Calculated properties

tricarbonyl(2,3-dimethylbutadiene)ruthenium adsorbed on hydroxylated monoclinic HfO2(-111), with 2.3 terminal OH and 2.3 bridging OH per nm², coverage 0.76 per nm², intact by r²SCAN+rVV10 (remark: not checked against measurements) => adsorption energy (negative if bound) -1.13 eV